First-principles data

According to ωB97M-V//r2SCAN+rVV10, the etch step (*O)3Si(OH) + HF(g) + H2O(g) → (*O)2SiF(OH) + *OH + H2O(g) (HF breaking the Si-O back bond, with H2O as the proton's relay) on OH-terminated α-cristobalite SiO₂(101) (4.9 single silanols/nm²) (1.63 nm² cell) (remark: not checked against measurements) has a co-adsorption energy of both molecules before reaction (negative if bound) of -1.19 eV, a reaction energy (from the separated reactants to the separated products) of 0.02 eV, a reaction energy (from the separated reactants to the separated products, at the best site found) of -0.46 eV and a reaction energy (from the separated reactants to the adsorbed products, before desorption) of -0.46 eV.